According to PET-OMAD-S (machine-learned potential), BiCaBaBr (R3̄m) has a volume of 38.4 Å³/atom.